Relaxed structures from a DFT study of CoCp2 adsorbed on hydroxylated wurtzite ZnO(10-10), with 3.0 terminal OH, 3.0 bridging OH and 3.0 H2O per nm²

They can include metastable forms and reference structures, such as a clean host or a free molecule. Learned potentials proposed many of the starting structures, and made any amorphous part.

A slab (C10CoH42O80Zn64, net moment 1 μB), relaxed in r2SCAN+rVV10 with the first 88 atoms held:
197
Lattice="12.9027 0 0 0 10.3924 0 0 0 35" pbc="T T F"
H 1.854 4.167 5.003
H 8.318 4.17 5.008
H 1.847 9.373 5
H 8.319 9.37 5.009
H 6.069 4.037 5.57
H 12.515 4.037 5.569
H 6.075 9.238 5.571
H 12.517 9.236 5.568
O 1.286 4.003 5.761
O 5.088 4.026 5.765
O 7.744 4.007 5.762
O 11.533 4.026 5.764
O 1.282 9.206 5.76
O 5.092 9.226 5.764
O 7.747 9.205 5.763
O 11.533 9.224 5.76
H 4.942 3.122 6.176
H 11.389 3.121 6.174
H 4.946 8.321 6.171
H 11.388 8.32 6.169
H 1.544 2.453 6.562
H 7.999 2.456 6.565
H 1.546 7.647 6.561
H 8.002 7.651 6.565
O 4.84 1.925 7.349
O 11.291 1.925 7.347
Zn 1.596 5.087 7.326
Zn 8.048 5.091 7.327
O 4.841 7.121 7.347
O 11.292 7.121 7.347
Zn 1.595 10.286 7.326
Zn 8.048 10.287 7.33
Zn 4.858 0.016 7.388
Zn 11.307 0.016 7.384
O 1.598 1.899 7.387
O 8.049 1.902 7.389
Zn 4.857 5.213 7.388
Zn 11.308 5.212 7.388
O 1.599 7.095 7.386
O 8.051 7.097 7.39
Zn 3.285 2.573 8.286
Zn 6.37 2.577 8.334
Zn 9.738 2.574 8.288
Zn 12.822 2.575 8.333
O 3.223 4.545 8.29
O 9.675 4.546 8.292
Zn 3.287 7.769 8.285
Zn 6.372 7.772 8.333
Zn 9.739 7.77 8.288
Zn 12.823 7.772 8.332
O 3.223 9.742 8.289
O 9.676 9.742 8.292
O 0.008 4.541 8.365
O 6.46 4.542 8.366
O 0.007 9.737 8.365
O 6.46 9.737 8.367
O 3.217 1.942 10.145
O 9.669 1.943 10.146
O 3.217 7.139 10.144
O 9.669 7.139 10.147
O 0 1.941 10.18
O 6.451 1.942 10.181
Zn 0.002 5.164 10.217
Zn 3.221 5.161 10.169
Zn 6.453 5.164 10.218
Zn 9.673 5.161 10.171
O 0 7.138 10.18
O 6.451 7.138 10.181
Zn 0.001 10.359 10.217
Zn 3.221 10.357 10.169
Zn 6.452 10.36 10.218
Zn 9.673 10.357 10.171
Zn 1.617 2.58 11.08
Zn 4.825 2.575 11.082
Zn 8.068 2.58 11.08
Zn 11.278 2.576 11.082
O 1.624 4.546 11.136
O 4.824 4.545 11.131
O 8.075 4.546 11.136
O 11.277 4.545 11.132
Zn 1.617 7.777 11.079
Zn 4.826 7.771 11.081
Zn 8.068 7.777 11.08
Zn 11.279 7.772 11.082
O 1.623 9.742 11.136
O 4.824 9.74 11.131
O 8.075 9.743 11.136
O 11.276 9.74 11.132
O 1.599 1.964 12.957
O 4.844 1.963 12.962
O 8.049 1.966 12.959
O 11.295 1.963 12.961
Zn 1.609 5.193 12.984
Zn 4.843 5.186 12.979
Zn 8.059 5.191 12.986
Zn 11.293 5.186 12.98
O 1.6 7.162 12.957
O 4.844 7.159 12.962
O 8.049 7.161 12.958
O 11.295 7.158 12.96
Zn 1.61 10.387 12.985
Zn 4.841 10.383 12.977
Zn 8.059 10.388 12.985
Zn 11.297 10.383 12.977
Zn 3.217 2.59 13.871
Zn 6.45 2.589 13.913
Zn 9.67 2.591 13.872
Zn 12.901 2.587 13.909
O 0.003 4.564 13.932
O 3.223 4.563 13.909
O 6.452 4.566 13.938
O 9.674 4.563 13.909
Zn 3.219 7.785 13.871
Zn 6.45 7.78 13.916
Zn 9.669 7.783 13.872
Zn 12.9 7.782 13.909
O 0.004 9.76 13.934
O 3.225 9.758 13.912
O 6.45 9.758 13.931
O 9.677 9.756 13.899
Zn 3.306 0.002 15.748
Zn 9.765 0.005 15.731
O 3.213 1.969 15.728
O 9.67 1.971 15.73
Zn 3.303 5.208 15.745
Zn 9.754 5.203 15.749
O 3.215 7.175 15.732
O 9.667 7.169 15.73
Zn 6.38 0.001 15.776
Zn 12.834 0.002 15.784
O 6.442 1.974 15.802
O 12.898 1.975 15.795
Zn 6.384 5.205 15.79
Zn 12.832 5.202 15.781
O 6.447 7.18 15.809
O 12.896 7.175 15.796
Zn 1.621 2.523 16.745
Zn 8.075 2.525 16.744
Zn 4.811 2.66 16.682
Zn 11.271 2.654 16.692
O 1.621 4.532 16.693
O 8.07 4.526 16.695
O 11.287 4.562 16.749
Zn 1.618 7.717 16.75
Zn 4.815 7.845 16.703
Zn 11.267 7.846 16.698
O 1.623 9.729 16.7
O 8.079 9.725 16.675
O 4.832 4.568 16.752
Zn 8.08 7.713 16.767
O 4.837 9.764 16.77
O 11.285 9.759 16.754
H 1.666 5.08 17.518
H 8.124 5.082 17.52
H 1.665 10.277 17.524
H 8.146 10.301 17.482
H 4.686 0.577 17.895
H 11.191 0.558 17.895
H 4.713 5.755 17.913
H 11.196 5.759 17.913
O 8.39 1.441 18.319
O 1.917 1.47 18.343
O 4.547 1.476 18.328
O 11.052 1.458 18.33
O 8.395 6.603 18.321
O 1.911 6.658 18.341
O 4.556 6.655 18.335
O 11.043 6.66 18.334
H 3.558 1.5 18.505
H 10.07 1.479 18.508
H 3.569 6.665 18.511
H 10.056 6.661 18.508
H 6.344 9.625 18.743
H 7.781 1.53 19.058
H 1.315 1.645 19.071
H 1.299 6.809 19.065
H 7.841 6.812 19.079
C 6.714 9.186 19.658
H 8.885 9.698 19.679
H 5.975 2.198 20.198
C 8.039 9.226 20.155
H 4.842 8.366 20.557
C 5.904 8.532 20.64
C 6.215 1.779 21.164
H 8.412 2.089 21.393
C 8.052 8.566 21.432
Co 6.78 10.177 21.482
C 6.743 8.094 21.705
H 4.247 0.915 21.764
C 7.482 1.706 21.788
C 5.289 1.077 21.995
H 8.918 8.447 22.065
H 6.423 7.576 22.595
C 7.327 1.012 23.038
C 5.964 0.665 23.185
H 8.12 0.793 23.736
H 5.528 0.116 24.006

A slab (C10CoH42O80Zn64, net moment 1 μB), relaxed in r2SCAN+rVV10 with the first 88 atoms held:
197
Lattice="12.9027 0 0 0 10.3924 0 0 0 35" pbc="T T F"
H 1.854 4.167 5.003
H 8.318 4.17 5.008
H 1.847 9.373 5
H 8.319 9.37 5.009
H 6.069 4.037 5.57
H 12.515 4.037 5.569
H 6.075 9.238 5.571
H 12.517 9.236 5.568
O 1.286 4.003 5.761
O 5.088 4.026 5.765
O 7.744 4.007 5.762
O 11.533 4.026 5.764
O 1.282 9.206 5.76
O 5.092 9.226 5.764
O 7.747 9.205 5.763
O 11.533 9.224 5.76
H 4.942 3.122 6.176
H 11.389 3.121 6.174
H 4.946 8.321 6.171
H 11.388 8.32 6.169
H 1.544 2.453 6.562
H 7.999 2.456 6.565
H 1.546 7.647 6.561
H 8.002 7.651 6.565
O 4.84 1.925 7.349
O 11.291 1.925 7.347
Zn 1.596 5.087 7.326
Zn 8.048 5.091 7.327
O 4.841 7.121 7.347
O 11.292 7.121 7.347
Zn 1.595 10.286 7.326
Zn 8.048 10.287 7.33
Zn 4.858 0.016 7.388
Zn 11.307 0.016 7.384
O 1.598 1.899 7.387
O 8.049 1.902 7.389
Zn 4.857 5.213 7.388
Zn 11.308 5.212 7.388
O 1.599 7.095 7.386
O 8.051 7.097 7.39
Zn 3.285 2.573 8.286
Zn 6.37 2.577 8.334
Zn 9.738 2.574 8.288
Zn 12.822 2.575 8.333
O 3.223 4.545 8.29
O 9.675 4.546 8.292
Zn 3.287 7.769 8.285
Zn 6.372 7.772 8.333
Zn 9.739 7.77 8.288
Zn 12.823 7.772 8.332
O 3.223 9.742 8.289
O 9.676 9.742 8.292
O 0.008 4.541 8.365
O 6.46 4.542 8.366
O 0.007 9.737 8.365
O 6.46 9.737 8.367
O 3.217 1.942 10.145
O 9.669 1.943 10.146
O 3.217 7.139 10.144
O 9.669 7.139 10.147
O 0 1.941 10.18
O 6.451 1.942 10.181
Zn 0.002 5.164 10.217
Zn 3.221 5.161 10.169
Zn 6.453 5.164 10.218
Zn 9.673 5.161 10.171
O 0 7.138 10.18
O 6.451 7.138 10.181
Zn 0.001 10.359 10.217
Zn 3.221 10.357 10.169
Zn 6.452 10.36 10.218
Zn 9.673 10.357 10.171
Zn 1.617 2.58 11.08
Zn 4.825 2.575 11.082
Zn 8.068 2.58 11.08
Zn 11.278 2.576 11.082
O 1.624 4.546 11.136
O 4.824 4.545 11.131
O 8.075 4.546 11.136
O 11.277 4.545 11.132
Zn 1.617 7.777 11.079
Zn 4.826 7.771 11.081
Zn 8.068 7.777 11.08
Zn 11.279 7.772 11.082
O 1.623 9.742 11.136
O 4.824 9.74 11.131
O 8.075 9.743 11.136
O 11.276 9.74 11.132
O 1.598 1.965 12.958
O 4.844 1.96 12.959
O 8.048 1.964 12.956
O 11.294 1.962 12.962
Zn 1.607 5.193 12.986
Zn 4.842 5.186 12.978
Zn 8.06 5.191 12.986
Zn 11.293 5.187 12.979
O 1.598 7.162 12.958
O 4.843 7.159 12.96
O 8.05 7.161 12.958
O 11.295 7.159 12.962
Zn 1.607 10.388 12.985
Zn 4.841 10.38 12.979
Zn 8.058 10.387 12.985
Zn 11.293 10.382 12.979
Zn 3.22 2.591 13.867
Zn 6.448 2.586 13.909
Zn 9.666 2.591 13.866
Zn 12.901 2.589 13.909
O 0.001 4.566 13.938
O 3.223 4.563 13.907
O 6.453 4.564 13.935
O 9.675 4.563 13.913
Zn 3.218 7.785 13.872
Zn 6.449 7.781 13.913
Zn 9.669 7.782 13.873
Zn 12.901 7.782 13.914
O 0.001 9.761 13.936
O 3.221 9.758 13.908
O 6.452 9.759 13.934
O 9.673 9.755 13.906
Zn 3.306 0.002 15.746
Zn 9.746 0.001 15.741
O 3.222 1.969 15.722
O 9.656 1.968 15.723
Zn 3.307 5.208 15.744
O 3.217 7.173 15.73
O 9.669 7.169 15.733
Zn 6.379 0.001 15.784
Zn 12.831 0.006 15.784
O 6.445 1.975 15.795
O 12.896 1.981 15.799
Zn 6.379 5.199 15.785
Zn 9.758 5.203 15.751
Zn 12.831 5.204 15.789
O 6.445 7.172 15.8
O 12.894 7.177 15.803
Zn 1.633 2.522 16.732
Zn 8.068 2.522 16.748
Zn 11.254 2.645 16.672
Zn 4.819 2.651 16.691
O 1.624 4.535 16.694
O 8.072 4.531 16.697
Zn 4.818 7.848 16.702
Zn 11.267 7.855 16.699
O 1.617 9.733 16.698
O 8.07 9.724 16.699
O 4.831 4.561 16.754
O 11.286 4.557 16.762
Zn 1.623 7.722 16.753
Zn 8.073 7.712 16.753
O 4.833 9.759 16.755
O 11.28 9.768 16.754
H 1.68 5.095 17.512
H 8.118 5.08 17.522
H 1.667 10.276 17.524
H 8.117 10.273 17.522
H 4.738 0.562 17.909
H 11.15 0.557 17.88
H 4.734 5.758 17.913
H 11.173 5.771 17.918
O 1.941 1.474 18.331
O 4.588 1.464 18.331
O 8.368 1.466 18.342
O 11.011 1.458 18.319
O 1.948 6.663 18.331
O 4.595 6.659 18.338
O 8.376 6.652 18.343
O 11.025 6.671 18.338
H 3.599 1.478 18.495
H 10.025 1.48 18.504
H 3.611 6.679 18.523
H 10.039 6.687 18.518
H 12.788 3.707 18.772
H 7.758 1.624 19.067
H 1.402 1.715 19.09
H 1.342 6.772 19.069
H 7.775 6.822 19.074
H 2.432 3.81 19.692
C 0.22 4.095 19.723
H 12.628 0.603 20.066
C 1.546 4.15 20.208
C 12.261 4.599 20.748
H 11.186 4.664 20.68
C 12.866 0.982 21.048
H 2.181 0.813 21.183
Co 0.39 2.987 21.472
C 1.506 4.709 21.53
C 1.244 1.103 21.634
H 10.863 1.653 21.768
C 0.161 5.038 21.839
C 11.921 1.557 21.954
H 2.362 4.861 22.17
H 12.705 5.457 22.766
C 1.085 1.716 22.925
C 12.607 1.946 23.144
H 1.886 1.954 23.608
H 12.166 2.412 24.011
